When an interstitial Ir atom in β-trisilicon tetranitride (charge 0, spin 1/2, about C1 symmetry, nucleus: Ir with 3 N at 2.23 to 2.43 Å and 1 Si at 2.34 Å, part of the defect and with the most spin) is calculated with r²SCAN on HSE06 geometries (remark: transition-metal guests' couplings missed their lab check; the orbital term is left out, and may be large; the isotropic part lacks core polarization; in a test radical the isotropic part was over 25% off the all-electron value), the anisotropic ¹⁹³Ir hyperfine constant b (A∥ = a + 2b) is -11.8 MHz.